HSE06 predicts that triclinic C12H18O2 (#2) has a theoretical Eg (direct) of 4.80 eV and a theoretical SOC-corrected band gap of 4.77 eV.

GW (G0W0@r²SCAN) gives rhombohedral CaFNSr (#160) a theoretical Eg (direct) of 3.23 eV, a QP renormalization factor Z_VBM of 0.74, a QP weight at the CBM of 0.82, a theoretical SOC-corrected band gap of 3.22 eV and a theoretical minimum direct band gap with spin-orbit coupling of 3.22 eV.